Computed values

NaMn7O7F in P3m1 / PBE0 (remark: not the ground state) / magnetic moment: 2.2 μB/atom